F2Fe2O8STe (C2)
functional: PBE0
remark: not the ground state; doubtful: it includes the strain energy of another functional's geometry
ΔE_mix vs. C2/c FeTeO4F and C2/c FeSO4F: 15.29 meV/atom